Task: estimate the r2SCAN+SOC result for C1 F2 N2 Sr2(11-20) surface (P-3m1) (10.0 Å thick).
Answer: electron affinity 0.78 eV

Task: estimate the vdW-DF-cx result for F6 Sr1 V1 Zn1(11-20) surface (P312) (8.1 Å thick).
Answer: electron affinity 2.52 eV

Q: What does r2SCAN+D3(BJ)-ATM give for F1 H4 Na5(110) surface (C2/m) (9.5 Å thick)?
A: The electron affinity is 0.98 eV.

Q: What does HSE06 give for the (010) surface of Sc4BBr3Cl2 (C2/m) (3.6 Å film)?
A: The electron affinity is 2.54 eV.

Q: What does r²SCAN give for a thin film exposing the (110) face of S3 Ta2 (ca. 11 Å thick, outermost tantalum exchanged for niobium)?
A: The electron affinity is 3.27 eV.

Q: What does HSE12s give for Cl2 Li1 Rb1(100) surface (P4/nmm) (9.4 Å thick)?
A: The electron affinity is 1.31 eV.

Q: What does PBEsol give for Ru1 Se1 Te1(001) surface (P213) (12.3 Å thick)?
A: The electron affinity is 4.51 eV.

Task: estimate the HSE06 result for Bi2 Ca1 O4(010) surface (Fdd2) (11.9 Å thick).
Answer: electron affinity 1.53 eV